Simulation summary

| Compound | System | Method | Remark | Effective coordination number of Ca | Largest displacement of Ca from its ideal site [Å] | Largest displacement of O from its ideal site [Å] |
|---|---|---|---|---|---|---|
| NaCl-type CaO with 2 Mg substituted for Ca per 16 formula units | one quasi-random cell, stress-free, space group Fmmm | r2SCAN+rVV10 | not checked against measurements | 6 | 0.04 | 0.14 |